First-principles data

Formula & Symmetry & Method & Weight gain in the first step of copper uptake [%] \\
\hline
Bi2C6Ta7 & P-3m1 & r2SCAN & 21.7 \\
ClN3Ta2 & Fmmm & r2SCAN & 14.5 \\